DFT results

* Ni5PSn (space group #123): HSE06 ΔE_f -0.40 eV atom⁻¹
* Sc2Ta2BC2 (space group P1): vdW-DF-cx (remark: doubtful: it includes the strain energy of another functional's geometry) ΔE_f -0.58 eV atom⁻¹
* F2InMoO (space group #123): vdW-DF-cx ΔE_f -1.65 eV atom⁻¹
* LaO6PtSb (space group #163): BEEF-vdW ΔE_f -1.83 eV atom⁻¹